Au3Cu2 (0 0 1) (Immm) (15.0 Å thick) was studied in r²SCAN, where its E_surf equals 1.13 J m⁻². When Cu0.4Au0.6 (alloy) is measured, the mean surface energy is 0.91 J/m² (1123 K).

PbBrI (P-62m) was studied in HSE06, where its average volume per atom equals 32.5 Å^3/atom.

MnAuSe4 (P2/m) was studied in PET-OMat-S (machine-learned potential), where its G_VRH equals 22.00 GPa, its Young's modulus E in the Hill approximation equals 52.16 GPa and its ν (Hill average) equals 0.186.

Within HSE06, a neutral P-on-As antisite (P_As) (site 4 of 5) in InAl7PAs7 (Cm) (32-atom supercell, elemental reference states) (remark: doubtful: it includes the strain energy of another functional's geometry) is found to have a defect formation energy of -0.09 eV.